Computed values

F diffusion into the Ni/Si-terminated NiSi(010) surface (b < a < c setting, F coverage 1.7 nm⁻², lowest-energy site ≤ 2.15 Å deep → lowest-energy site 2.15–4.3 Å deep) was studied in BEEF-vdW on rescaled rev-vdW-DF2 geometries (remark: not checked against measurements; metastable, as a structure with a displaced host atom lies lower; a lower route may have been missed; the saddle leads to a state with a displaced host atom; not the effective barrier, as the route passes a lower minimum that would trap the atom), where its transition-state energy relative to the initial state, excluding zero-point energy equals 0.69 eV.
Within RPBE on rescaled rev-vdW-DF2 geometries, outward diffusion of Si at the Ir(111) surface (1.7 Si atoms/nm², from its most stable site 2.15 to 4.3 Å deep to that on the surface) (remark: not checked against measurements; metastable, as a structure with a displaced host atom lies over 1 eV lower; the saddle leads to a state with a displaced host atom; not the effective barrier, as the route passes a lower minimum that would trap the atom) is found to have a transition-state energy relative to the initial state, excluding zero-point energy of 0.03 eV.
H out-diffusion at the Al-terminated θ-CuAl2(001) surface (weakest-bound of 7 H adatoms per supercell (9.6 atoms/nm²), from its preferred site 2.15 to 5 Å below the surface to its preferred subsurface site in the top 2.15 Å, others still adsorbed) was studied in BEEF-vdW on rescaled rev-vdW-DF2 geometries (remark: not checked against measurements; a lower minimum on the inner side makes the barrier from there higher; the saddle leads to a state with another adatom moved; not the effective barrier, as the route passes a lower minimum that would trap the atom), where its transition-state energy relative to the initial state, excluding zero-point energy equals 0.33 eV.
Cl migration toward the Si-terminated (10-12) face of NbSi2 from below (chlorine at 1.0 atoms/nm², resurfacing from the most favorable site at most 2.15 Å deep to the most favorable surface site) was studied in BEEF-vdW on rescaled rev-vdW-DF2 geometries (remark: not checked against measurements; a host atom moved far off its site; metastable, as a structure with a displaced host atom lies over 1 eV lower; a lower route may have been missed; not the effective barrier, as the route passes a lower minimum that would trap the atom), where its transition-state energy relative to the initial state, excluding zero-point energy equals 0.11 eV.
Within RPBE on rescaled rev-vdW-DF2 geometries, outward diffusion of fluorine at the Ru/Si-terminated CsCl-type RuSi(110) surface (the most weakly bound atom of an adsorbed layer of 5.5 F atoms/nm² (4 per cell), with the others left on the surface, from its most stable site 2.15 to 4.3 Å deep to that on the surface) (remark: not checked against measurements; a host atom moved far off its site; metastable, as a structure with a displaced host atom lies lower; a lower route may have been missed; the saddle leads to a state with a displaced host atom; the saddle leads to a state with another adatom moved; not the effective barrier, as the route passes a lower minimum that would trap the atom) is found to have a transition-state energy relative to the initial state, excluding zero-point energy of 0.21 eV.
Within BEEF-vdW on rescaled rev-vdW-DF2 geometries, inward diffusion of H at the Co/Si-terminated CoSi2(110) surface (1.2 H atoms/nm², from its most stable site up to 2.15 Å deep to that 2.15 to 4.3 Å deep) (remark: not checked against measurements; not the effective barrier, as the route passes a lower minimum that would trap the atom) is found to have a transition-state energy relative to the initial state, excluding zero-point energy of 0.21 eV.
Within r2SCAN+rVV10 on rescaled rev-vdW-DF2 geometries, outward Cl diffusion at Mo(111) (1.9 Cl·nm⁻², most stable 2.15–4.3 Å subsurface site → most stable surface site) (remark: not checked against measurements; the saddle leads to a state with a displaced host atom; not the effective barrier, as the route passes a lower minimum that would trap the atom) is found to have a transition-state energy relative to the initial state, excluding zero-point energy of 0.41 eV.
O migration toward the Si-terminated (110) face of Mo3Si from below (10.3 O/nm² adlayer (7 per cell), initial state: weakest-bound atom at its most stable site up to 2.15 Å deep, final state: at its most stable surface site, others adsorbed throughout) was studied in BEEF-vdW on rescaled rev-vdW-DF2 geometries (remark: not checked against measurements; metastable, as a structure with another adatom moved lies over 1 eV lower; not the effective barrier, as the route passes a lower minimum that would trap the atom), where its transition-state energy relative to the initial state, excluding zero-point energy equals 0.00 eV.
Within RPBE on rescaled rev-vdW-DF2 geometries, outward Si diffusion at Ta(110) (1.6 Si·nm⁻², most stable 2.15–4.3 Å subsurface site → most stable surface site) (remark: not checked against measurements; metastable, as a structure with a displaced host atom lies over 1 eV lower; the saddle leads to a state with a displaced host atom; not the effective barrier, as the route passes a lower minimum that would trap the atom) is found to have a transition-state energy relative to the initial state, excluding zero-point energy of 1.14 eV.
Within BEEF-vdW on rescaled rev-vdW-DF2 geometries, outward P diffusion at the C49-TiSi2(021) surface with Si termination (axes a < c < b, 1.2 P atoms/nm², from its most stable site 2.37 to 4.73 Å deep to that up to 2.37 Å deep) (remark: not checked against measurements; the real surface would probably be partly covered by its own adatoms; metastable, as a structure with a displaced host atom lies over 1 eV lower; a lower minimum on the inner side makes the barrier from there higher; the saddle leads to a state with a displaced host atom; not the effective barrier, as the route passes a lower minimum that would trap the atom) is found to have a transition-state energy relative to the initial state, excluding zero-point energy of 0.06 eV.
Within RPBE on rescaled rev-vdW-DF2 geometries, outward S diffusion at Ru(10-10) (1.4 S·nm⁻², most stable 2.15–4.3 Å subsurface site → most stable surface site) (remark: not checked against measurements; metastable, as a structure with a displaced host atom lies lower; the saddle leads to a state with a displaced host atom; not the effective barrier, as the route passes a lower minimum that would trap the atom) is found to have a transition-state energy relative to the initial state, excluding zero-point energy of 0.11 eV.
Within BEEF-vdW on rescaled rev-vdW-DF2 geometries, inward diffusion of H at the Si-terminated hexagonal MoSi2(10-11) surface (1.4 H atoms/nm², from its most stable site up to 2.15 Å deep to that 2.15 to 4.3 Å deep) (remark: not checked against measurements; not the effective barrier, as the route passes a lower minimum that would trap the atom) is found to have a transition-state energy relative to the initial state, excluding zero-point energy of 0.49 eV.
H migration toward the Al-terminated (100) face of RuAl from below (weakest-bound of 7 H adatoms per supercell (9.8 atoms/nm²), from its preferred site 2.15 to 4.3 Å below the surface to its preferred subsurface site in the top 2.15 Å, others still adsorbed) was studied in rev-vdW-DF2 (remark: not checked against measurements; not the effective barrier, as the route passes a lower minimum that would trap the atom), where its transition-state energy relative to the initial state, excluding zero-point energy equals 0.29 eV.
Within RPBE on rescaled rev-vdW-DF2 geometries, O diffusion into the Al/Ni-terminated NiAl(110) surface (θ_O = 5.7 nm⁻² (4 atoms/cell), least-bound atom, IS: lowest subsurface minimum at depth ≤ 2.15 Å, FS: lowest minimum at depth 2.15–4.3 Å, rest of the adlayer still adsorbed) (remark: not checked against measurements; not the effective barrier, as the route passes a lower minimum that would trap the atom) is found to have a transition-state energy relative to the initial state, excluding zero-point energy of 1.05 eV.
F diffusing outward at the Al-terminated γ-phase TiAl(110) surface (indices of the four-atom cell, the most weakly bound atom of an adsorbed layer of 10.2 F atoms/nm² (7 per cell), with the others left on the surface, from its most stable site up to 2.15 Å deep to that on the surface) was studied in RPBE on rescaled rev-vdW-DF2 geometries (remark: not checked against measurements; metastable, as a structure with another adatom moved lies lower; a lower route may have been missed; not the effective barrier, as the route passes a lower minimum that would trap the atom), where its transition-state energy relative to the initial state, excluding zero-point energy equals 0.01 eV.
Within BEEF-vdW on rescaled rev-vdW-DF2 geometries, F out-diffusion at the Al/Co-terminated CoAl(110) surface (the most weakly bound atom of an adsorbed layer of 10.3 F atoms/nm² (7 per cell), with the others left on the surface, from its most stable site 2.15 to 4.3 Å deep to that on the surface) (remark: not checked against measurements; the saddle leads to a state with another adatom moved; not the effective barrier, as the route passes a lower minimum that would trap the atom) is found to have a transition-state energy relative to the initial state, excluding zero-point energy of 0.04 eV.